Simulation summary

Within r2SCAN, the (Hᵢ + Si_{C}) complex in 4H-carborundum (4H polytype, charge -1, on the C site with 4 Si at 1.89 Å) (remark: such values missed their lab check; the frozen core may make Si's shifts 10 to 20% too large) is found to have an initial-state Si 2p binding-energy shift from the perfect crystal (one atom 4.3 Å from the defect's centre) of -0.29 eV.